r²SCAN+D4+SOC run on rhombohedral Li2CaAg2P2 (10-11) surface (#166), 3.6 Å film finished: ionization potential = 3.07 eV
OFR2 run on Ti4Nb3 (I4/mmm), (101) surface, 9.7 Å film (remark: doubtful: it includes the strain energy of another functional's geometry) finished: surface energy = 2.09 J/m²
hybrid DFT (HSE06) run on rhombohedral ScZrP2 (11-20) surface (#166), 9.2 Å film finished: work function = 3.76 eV
optB88-vdW run on orthorhombic V5Si (010) surface (#65), 6.1 Å film finished: work function = 4.74 eV
PET-MAD-S 1.6+D3(BJ) (machine-learned potential) run on hexagonal WMo3S4Se4 (#187), neutral selenium-on-sulfur antisite defect (site 2 of 2), 36-atom cell, from the pure elements finished: formation energy = 0.43 eV
OFR2 run on orthorhombic La3Pd (#63), neutral vacancy on the lanthanum sublattice (14-fold site), 24-atom cell finished: density of states within about 0.4 eV of the Fermi level = 1.371 states/eV per atom
r²SCAN+D3(BJ)-ATM run on monoclinic Zr4SiC2 (#11), neutral silicon-on-carbon antisite defect, 28-atom cell, from the pure elements finished: formation energy = 1.99 eV
r²SCAN+SOC run on monoclinic Zr2TaWC4 (#10), niobium at the tantalum position, 1 in 4 finished: density of states within about 0.4 eV of the Fermi level = 0.294 states/eV per atom
DFT (LDA) run on tetragonal CsBr2 (110) surface (#139), 13.8 Å film finished: ionization potential = 5.94 eV
r²SCAN+SOC run on tetragonal SrCuPtGe2 (100) surface (#119), 10.7 Å film finished: surface energy = 0.96 J/m²
DFT (LDA) run on monoclinic Li8TeSe3O16 (#3), neutral vacancy on the lithium sublattice (site 5 of 5), 28-atom cell finished: net spin moment of the cell = 1 μB
r²SCAN+D4 run on orthorhombic CaTl2O4 (#63), neutral vacancy on the thallium sublattice, 42-atom cell, from the pure elements finished: formation energy = 5.88 eV
DFT-PBEsol run on orthorhombic MgCdS2 (010) surface (#26), 7.0 Å film finished: surface energy = 0.41 J/m²
r²SCAN+D3(BJ) run on Hf2S3Se (Pm), sheet, 2 layers finished: cleavage energy = 0.35 J/m²
DD-r²SCANH run on rhombohedral Mg5Ni3O8 (#166) finished: calculated widest gap near the Fermi level = 6.014 eV, calculated gap between filled and empty levels = 6.014 eV, largest spin moment on one atom = 1.729 μB
r²SCAN+rVV10 run on rhombohedral MgVI4 (#166), scandium at the magnesium position, 1 in 4 finished: net spin moment of the cell = 13 μB, largest spin moment on one atom = 2.825 μB